DFT results

Br/Si(100)-(2×1) (two Br per dimer, one on each atom), one impact of a neutral 50 eV Ar atom, tilted 55° from normal incidence, impact parameter 1.80 Å relative to Br 2.1 Å above the top and 1.84 Å relative to Br 2.1 Å above the top, 0 K, depth referenced to the highest host atom (negative above); r2SCAN molecular dynamics (remark: one trajectory, not a mean); gain in potential energy (at 0.8 fs) -0.02 eV; gain in potential energy (at 5 fs) -0.03 eV; gain in potential energy (at 9.2 fs) -0.03 eV; gain in potential energy (at 13.4 fs) -0.02 eV; gain in potential energy (at 17.6 fs) 0.10 eV; gain in potential energy (at 21.8 fs) 0.80 eV
OOH adsorbed on a Ru(0001) slab already carrying 3.1 Me-amd per nm², 1.59 nm² cell, Me-amd: N,N'-dimethylacetamidinate; rev-vdW-DF2 (remark: an adsorbed state may be short-lived); net Bader charge on the adsorbate -0.64 e; work function change on adsorption 0.20 eV; highest harmonic wavenumber of the adsorbate 3120 cm-1
(2×1)-reconstructed Ge(100) with one H on every dimer atom after H→Br exchange of 3.1 per nm², reaction H(surface) + 1/2 Br2(g) → Br(surface) + 1/2 H2(g), surface area of 1.28 nm² per cell; r2SCAN+rVV10 (remark: this method missed its lab check on metals); mean reaction energy (from zero up to this coverage) -1.39 eV
interstitial hydrogen in amorphous indium titanium oxide (In:Ti = 5:1), E_F at the CBM, referenced to ½H2; DFT-HSE06 (remark: a learned potential made the glass; not checked against measurements; single trapped electrons weren't searched, and may be lower in hybrids); standard deviation over sites of the formation energy (charge +1) 0.28 eV; standard deviation over sites of the formation energy (charge -1, counting only the hydride at -1) 0.28 eV
Mo3Al (space group Pm-3n, No. 223), vacancy-assisted Cr migration, Mo-site substitutional–vacancy pair, vacancy also on the Mo site; optB86b-vdW on r2SCAN geometries (remark: not checked against measurements); solute-vacancy binding energy (positive if they attract) 0.05 eV
wurtzite AlN (space group P63mc, No. 186), Au on the Al site (Au_Al), net spin moment: 2 μB for charge +2, 3 μB for charge +1; DFT-r2SCAN (remark: one charge would lose its carrier to a band; from an extrapolated curve; such barriers missed their lab check, and real ones can be far lower); Marcus capture barrier (hole capture at charge +1) 0.32 eV
non-crystalline In–Ga–Zn oxide with [In]:[Ga]:[Zn] = 2:1:2, O atom (bonded to 1 In, 1 Ga and 1 Zn; 2.73 Å from the defect) at an O vacancy (charge 0; the missing O was bonded to 1 In, 1 Ga and 1 Zn; nearest metals Ga at 1.7 Å, Zn at 1.8 Å, Zn at 2.6 Å, In at 2.9 Å and Ga at 3.7 Å); LAK on r2SCAN geometries (remark: such values missed their lab check; a learned potential made the glass); quadrupole coupling C_Q of ¹⁷O 5.10 MHz
single W adatom on Al(111) with Zr in a quarter of its top layer; transition-state theory on r2SCAN+rVV10 (remark: not checked against measurements; the adatom is only metastable, as it can enter the surface; the search for paths was incomplete; the adatom is metastable, as it's lower once it enters or rearranges the surface; a saddle lies slightly off the traced path; functionals disagree on its spin; the added element's arrangement is assumed; the prefactor is assumed, and may be tenfold off; only a scale, as the barrier is under 3 kT); rate per path of exchange with a surface atom (100 °C) 6.1e+11 s⁻¹; rate per path of exchange with a surface atom (250 °C) 1.8e+12 s⁻¹; rate per path of exchange with a surface atom (400 °C) 3.4e+12 s⁻¹
zinc-blende CdTe, Sb on the Cd site (Sb_Cd), net spin moment: 1 μB for charge +2, 0 μB for charge +1; HSE06 + one-dimensional multiphonon theory (remark: other routes probably dominate; such values missed their lab check badly, and real capture can be far faster); direct multiphonon capture cross-section at 300 K (hole capture at charge +1) 4.5e-20 cm²; direct multiphonon capture cross-section at 150 K (hole capture at charge +1) 1.1e-20 cm²; direct multiphonon capture cross-section at 450 K (hole capture at charge +1) 7.2e-20 cm²; direct multiphonon capture coefficient at 300 K (hole capture at charge +1) 5.9e-13 cm³/s; activation energy of the capture cross-section near 300 K (hole capture at charge +1) 0.04 eV
decomposition of surface-bound MoO2F2 to surface-bound MoOF2 and O on Mo(110) with 10.7 coadsorbed F atoms per nm², in-plane cell area 1.12 nm²; rev-vdW-DF2 (remark: this method missed its lab check on clean surfaces' barriers; the layer rearranges into a higher form than its reference, and a lower one may exist; the layer has a lower arrangement that the search missed; only an estimate, as no saddle converged); activation barrier from the adsorbed reactant 0.25 eV
Q³ α-cristobalite SiO2(101) surface (4.9 SiOH nm⁻²), band of the umbrella of CH3 bonded to Hf (one mode per cell) at the reacting site after the step O-H* + Hf(MeCp)2Me(OMe) → O-Hf(MeCp)2Me* + MeOH, in-plane cell area of 1.6 nm²; rev-vdW-DF2 (remark: such values missed their lab check in r2SCAN+rVV10; the product may have lower forms); harmonic wavenumber 1116 cm-1
Si vacancy near the interface of nitrided SiO2 on the polar faces of 4H-SiC, 5.8 Å into the 4H-SiC from interface 1, the Si face, (0001), of 4H-SiC against nitrided SiO2, at a site bonded to 4 C; DFT-HSE06 (remark: one site in one model); net spin moment (charge state -2) 0.00 μB; shortest distance across the vacancy, C-C (charge state -2) 3.24 Å
bare Pt(111) substrate, ordered monolayer of the carboxylic acid C13H10O2 (R-COOH → RCOO* + ½ H2, R = biphenyl-4-yl); rev-vdW-DF2 (remark: this kind of calculation missed its lab check); packing density with the lowest energy per molecule (out of 3.75, 4.28 and 5) 5.00 molecules/nm²
zincite (ZnO), complex of Cu on the Zn site and Sn on the Zn site (Cu_Zn–Sn_Zn), charge +2, spin 1/2, about C1 symmetry, nucleus: O with 1 Cu at 1.89 Å and 3 Zn at 1.95 to 2.01 Å, 1.89 Å from the atom with the most spin; PBEsol on HSE06 geometries; isotropic ¹⁷O hyperfine coupling a -12.9 MHz; axial ¹⁷O hyperfine coupling b (A∥ = a + 2b) -16.3 MHz; quadrupole coupling eQVzz/h of ¹⁷O -1.60 MHz; net spin on the atom (in its Voronoi cell) 0.099 electrons
interstitial H near the interface of amorphous Al2O3 on amorphous Si3N4, 4.6 Å into the amorphous Al2O3 from interface 1, bonded to 1 O at charge +1, bonded to 1 Al at charge -1; TASK (remark: one site in one model; shallow levels aren't counted; its depth differs with its charge); stable charge with the Fermi level at the VBM of amorphous Si3N4 1 e; stable charge with the Fermi level at the CBM of amorphous Si3N4 -1 e
chlorine loss from adsorbed SiCl4 (SiCl4* → SiCl3* + Cl*) on the Si-terminated C54-TiSi2(111) slab carrying 8.8 preadsorbed CH3/nm², in-plane cell area 1.36 nm²; RPBE//rev-vdW-DF2 (remark: the surface itself rearranges; may include a further rebuilding of the surface; the barrier may be too low, as DFT didn't follow the whole path; the reactant is unbound in this method, so this means little); activation barrier from the adsorbed reactant 2.14 eV
Rh in place of one Si atom 0.4 Å below the Si-terminated NbSi2(10-12) surface; r2SCAN+rVV10 on rescaled rev-vdW-DF2 geometries (remark: the same calculation in rev-vdW-DF2 missed its lab check on pure metals); substitution energy (Rh taken from solid Rh, Si returned to solid Si) 0.83 eV; segregation energy (from the like site 4.1 Å deep, negative if this site is favored) -0.66 eV
baddeleyite-type HfO2, complex of Zr on the Hf site and Zr on the Hf site (Zr_Hf–Zr_Hf), charge -1, spin 1/2, about C1 symmetry, nucleus: Zr with 7 O at 2.09 to 2.30 Å, part of the defect and with the most spin; DFT-HSE06 (remark: hardly checked against measurements for such a metal; the orbital term is left out, and may be large; the isotropic part lacks core polarization); axial ⁹¹Zr hyperfine coupling b (A∥ = a + 2b) -10.5 MHz
non-crystalline In-Ga oxide of metal composition In:Ga = 1:2, O atom (bonded to 2 In and 2 Ga; 2.60 Å from the defect) at an O vacancy (charge 0; the missing O was bonded to 3 In and 1 Ga; nearest metals In at 1.7 Å, Ga at 2.1 Å, In at 2.3 Å, In at 2.4 Å and Ga at 3.0 Å); HSE06 on r2SCAN geometries (remark: such values missed their lab check; a learned potential made the glass; the sign means little, as η is near 1); quadrupole coupling C_Q of ¹⁷O -2.21 MHz
one O atom on free-standing graphene with a trivacancy; rev-vdW-DF2 on r2SCAN+rVV10 geometries (remark: barely checked against measurements); binding energy (at its deepest site, against the free atom, positive if bound) 7.45 eV; energy relative to ½ O2 (at its deepest site) -4.38 eV; energy relative to an adatom on the pristine sheet (at its deepest site) -5.27 eV
hydroxylated α-Al2O3(0001) surface bearing 15.3 bridging OH per nm², reaction O-H* + Nb(OEt)5 → O-Nb(OEt)4* + EtOH (first ligand exchange), in-plane supercell area of 1.37 nm²; RPBE//r2SCAN+rVV10 (remark: not checked against measurements); adsorption energy before reaction (negative if bound) 0.74 eV; reaction energy (from the separated reactants to the separated products) 0.78 eV; reaction energy (from the separated reactants to the separated products, at the best site found) 0.82 eV; reaction energy (from the separated reactants to the adsorbed products, before desorption) 0.56 eV; desorption energy of the gaseous product 0.22 eV
gas-phase protolysis ScCp2Cl + N2H4 → Sc(NH2NH)CpCl + CpH; transition-state theory with Eckart tunneling on r2SCAN-D4//ωB97X-D3(BJ) (remark: the same calculation in ωB97M-V missed its lab check on rates); log10 of the rate constant in cm³ molecule⁻¹ s⁻¹ (100 °C, high-pressure limit) -19.1; log10 of the rate constant in cm³ molecule⁻¹ s⁻¹ (200 °C, high-pressure limit) -18.3; log10 of the rate constant in cm³ molecule⁻¹ s⁻¹ (300 °C, high-pressure limit) -17.7; log10 of the rate constant in cm³ molecule⁻¹ s⁻¹ (400 °C, high-pressure limit) -17.2
O vacancy with added H near the SiO2/GaN(1-100) interface, in the amorphous SiO2, 0.7 Å away from interface 1; HISS (remark: one site in one model; the passivant doesn't stay bonded at the defect; the same calculation in HSE06 missed its lab check); transition level above valence band of GaN (+3/+1) 0.73 eV
non-crystalline In–Ga–Zn oxide with [In]:[Ga]:[Zn] = 4:1:1, O atom (neighbours In at 2.08 Å (which has 4 O), In at 2.11 Å (6 O), Zn at 2.11 Å (4 O), In at 2.25 Å (6 O); 2.93 Å from the defect) at an O vacancy with one H 4.0 Å away (charge 0; as H on metal; the missing O was bonded to 3 In and 1 Ga; the metals nearest to the vacant site are In at 1.8 Å, In at 1.9 Å, In at 2.5 Å, In at 3.3 Å and In at 3.4 Å); HSE06 on r2SCAN geometries (remark: a learned potential made the glass; it may ionize in a larger cell; this form is never the stable one in HSE06); net s spin on the atom (in its PAW sphere) 0.008 electrons; net p spin on the atom (in its PAW sphere) 0.079 electrons
non-crystalline In–Ga–Zn oxide with [In]:[Ga]:[Zn] = 3:1:2, In atom (with a share of the trapped electrons; neighbours O at 2.23, 2.25, 2.28 and 2.30 Å; nearest metal Zn at 3.10 Å; 1.66 Å from the defect) at an O vacancy with one H 3.3 Å away (charge -1; as H on metal; the missing O was bonded to 3 In and 1 Zn; the metals nearest to the vacant site are In at 1.7 Å, In at 2.1 Å, In at 2.5 Å, In at 2.7 Å and Zn at 3.7 Å); LAK on r2SCAN geometries (remark: such values missed their lab check, which had only other elements; a learned potential made the glass; it may ionize in a larger cell; metals trap two of the electrons, and in HSE06 such forms are almost never as stable as charge +1; the sign means little, as η is near 1); quadrupole coupling C_Q of ¹¹⁵In 87 MHz; field-gradient asymmetry η 0.96
zinc-blende GaAs (space group F-43m, No. 216), complex of antisite Ga on the As sublattice and an As vacancy (Ga_As–V_As), lowest-energy structure taken separately for each charge; DD-r2SCAN; lowest principal value of the elastic dipole (positive if it expands the crystal) (charge -1, Fermi level at the valence band top) -9.4 eV; middle principal value of the elastic dipole (positive if it expands the crystal) (charge -1, Fermi level at the valence band top) -0.8 eV; highest principal value of the elastic dipole (positive if it expands the crystal) (charge -1, Fermi level at the valence band top) 2.8 eV
4H-SiC(0001), with one OH on each top Si atom, ordered monolayer of the silanetriol C6H3F5O3Si (O-H* + R-Si(OH)3 → O-Si(OH)2R* + H2O, R = pentafluorophenyl), 3.05 molecules per nm², 1 per cell; rev-vdW-DF2 (remark: not checked against measurements; on the hexagonally stacked one of this polytype's two terraces; the silanes aren't cross-linked); reaction energy per molecule (from the uncoated surface and the gas, negative if favourable) -0.70 eV; reaction energy per area (from the uncoated surface and the gas, negative if favourable) -2.1 eV/nm²
non-crystalline In–Ga–Zn oxide with [In]:[Ga]:[Zn] = 10:1:1, In atom (bonded to 6 O; 3.53 Å from the defect) at an O vacancy holding two H (charge 0; as two H on metals; the missing O was bonded to 2 Ga and 1 Zn; nearest metals Ga at 1.6 Å, Ga at 2.1 Å, Zn at 2.1 Å, Ga at 3.2 Å and In at 3.5 Å); HSE06 on r2SCAN geometries (remark: such values missed their lab check, which had only other elements; a learned potential made the glass; includes a lasting rearrangement of the glass; the sign means little, as η is near 1); quadrupole coupling C_Q of ¹¹⁵In 235 MHz
MeOH adsorbed on GaN(10-10), with one OH on each top Ga and one H on each top N, molecularly adsorbed at 1.01 per nm²; rev-vdW-DF2//r2SCAN+rVV10 (remark: not checked against measurements); adsorption energy (negative if bound) -0.70 eV
H loss from CHOH* to give HCO* and H* on the Si-terminated (210) facet of HfSi (axis convention b < c < a); r2SCAN+rVV10//rev-vdW-DF2 (remark: not checked against measurements); reaction energy (each species adsorbed separately) -0.46 eV
IrF6* ⟶ IrF5* + F* on a 7.6 nm⁻² Si-precovered, Si-terminated IrSi(011) surface (b < a < c), in-plane cell area 1.57 nm²; rev-vdW-DF2 (remark: this method missed its lab check on clean surfaces' barriers; the surface itself rearranges; further bonds break past the saddle); energy of the transition state relative to the gas-phase reactant -5.80 eV
hexafluorobutadiene adsorbed on W(110), with half a layer of O in threefold hollows (2×1), molecularly adsorbed at 0.88 per nm²; vdW-DF2; shortest bond from adsorbate C to surface W 2.26 Å